Task: estimate the SCAN result for NbMn2 (P63/mmc).
Answer: density of states within about 0.4 eV of the Fermi level 1.380 states/eV per atom

Task: estimate the r2SCAN result for the Al_{Nb} defect in NbS (P3m1) (substituted fraction x = 1/18).
Answer: density of states within about 0.4 eV of the Fermi level 0.595 states/eV per atom